Formula, Space group, Case, Theory, Remark, Result
IrNi₅(010) surface, No. 8, t_film = 7.6 Å, HSE06 hybrid DFT, doubtful: it includes the strain energy of another functional's geometry, surface energy γ 1.9 J m⁻²
YZr4O9, P1, "neutral O vacancy (site 2 of 9), 28-atom cell", r2SCAN+D3(BJ)-ATM, -, DOS within ~0.4 eV of EF 0.133 states/eV per atom
TaNb₆, No. 139, -, DFT (PBEsol), -, theoretical band-gap energy 0.0 eV
Ba₃RuN₃(0001) surface, No. 176, t_film = 5.5 Å, PET-OMat-S (machine-learned potential), -, surface energy γ 0.3 J m⁻²
Sr2Ag2Ge, C2/c, "(010) surface, 8.9 Å film", r2SCAN meta-GGA, -, theoretical band-gap energy 0.0 eV
V4W3Mn, P4/mmm, "(110) surface, 8.5 Å film", DFT-LDA, -, E_vac − EF 4.6 eV
WCr(001) surface, No. 129, t_film = 18.0 Å, MS-PBEl, -, E_vac − EF 4.2 eV
SrMgAl₄, No. 191, -, DFT (PBEsol), -, K0 46 GPa
L10 VIr, -, "Cr replacing Ir, 1 out of 16", DFT (PBEsol), -, substitution energy 1.5 eV
Cs₄CdZnPb₂, No. 12, "Au replacing Cd, 1 out of 4", DD-RSH-CAM, doubtful, theoretical largest energy gap near the Fermi level 0.345 eV; theoretical energy gap between occupied and unoccupied states 0.345 eV
RbCaH3, Pm-3m, "Y substituting for Ca, 1 in 8", DFT-LDA, doubtful, net μ_spin per cell 0.058 μB; highest spin moment of any atom 0.013 μB
NiCu₅(100) surface, No. 12, t_film = 15.0 Å, DFT (PBEsol), -, theoretical band-gap energy 0.0 eV
Ba₂CdAsBi(110) surface, No. 36, t_film = 4.6 Å, DFT-LDA, -, CBM depth below vacuum 1.7 eV
CrSb₃SeS₇, No. 160, -, r2SCAN+rVV10, -, total magnetic moment per atom 0.2 μ_B/atom
cubic SrTiO₃, -, "Ir replacing Ti, 1 out of 8", DFT (PBEsol), -, substitution energy 7.6 eV
La₂NiAl₄Ge₂(100) surface, No. 139, t_film = 4.2 Å, DFT-LDA, doubtful: it includes the strain energy of another functional's geometry, surface energy γ 1.3 J m⁻²
SrMg₂Ir₄Si₄, No. 121, "neutral vacant Mg site, periodic cell with 33 atoms", rev-vdW-DF2, -, DOS within ~0.4 eV of EF 0.391 states/eV per atom
Ir2Ni, Pnma, "(001) surface, 3.9 Å film", HSE06 hybrid DFT, -, DOS within ~0.2 eV of EF 0.450 states/eV per atom; spin polarisation near the Fermi level -14.51 %; highest spin moment of any atom 1.132 μB
Ba₅SnS₆, No. 12, -, SCAN+rVV10, doubtful, mh* (harmonic average over directions) 1.740 m_0
ordered Ga₀.₆Al₀.₄P(100) surface, No. 5, t_film = 17.2 Å, HLE16, -, CBM depth below vacuum 3.8 eV
Ca₂Au₃Zn₄Sn, No. 21, "Pd replacing Au (8-fold site), 1 out of 9", r2SCAN+rVV10, -, substitution energy -0.4 eV
La₅ScZn₄, -, "(110) slab, roughly 8 Å in thickness, outermost Zn sites occupied by Cd", DFT (PBEsol), -, theoretical band-gap energy 0.0 eV
Cr, Pm-3n, "Mg substituting for Cr (12-fold site), 12.5% Mg", r2SCAN meta-GGA, -, lattice parameter a 4.601 angstrom; average nearest-neighbor distance at the 12-coordinate dopant site 2.625 angstrom
SrHOI(112̄0) surface, No. 186, t_film = 8.4 Å, HSE06 hybrid DFT, -, ionisation energy 6.5 eV
HfZrSn₂S₈, No. 119, "neutral Hf self-interstitial, vs. pure elements, 24 atoms/cell", rev-vdW-DF2, doubtful: it includes the strain energy of another functional's geometry, formation energy -1.8 eV
SrNiS2O, Cmcm, -, PET-MAD-S 1.6 (machine-learned potential), doubtful: the cell and its end members may not have kept one structure, formation energy referenced to the P63/mmc phases of SrNiO₃ and SrNiS₃ 61.08 meV per atom
Hf₃GaN₂, No. 194, "S replacing N, 1 out of 16", DFT (PBEsol), -, substitution energy 2.2 eV
Th₂Al₂C₃(010) surface, No. 58, t_film = 11.5 Å, r2SCAN meta-GGA, -, DOS within ~0.2 eV of EF 0.181 states/eV per atom
Ta₃W₁₃, No. 38, "neutral interstitial C atom, 32-atom simulation cell, Ta-rich chemical potentials", r2SCAN+SOC, doubtful: it includes the strain energy of another functional's geometry, formation energy 1.2 eV
Zr₃PtNi₂Zn₃, No. 157, "neutral vacant Ni site, vs. pure elements, 27 atoms/cell", r2SCAN meta-GGA, -, formation energy 1.9 eV
NaMoTl₂F₆, No. 225, -, r2SCAN+rVV10, -, theoretical largest energy gap near the Fermi level 1.657 eV; theoretical energy gap between occupied and unoccupied states 1.657 eV
Ga₇P₃As₃Sb, No. 8, "neutral Sb on the As site (site 3 of 3), periodic cell with 42 atoms", r2SCAN meta-GGA, -, mean outward displacement of first-shell atoms from the defect site 0.128 angstrom; maximum change in position of a host atom 0.129 angstrom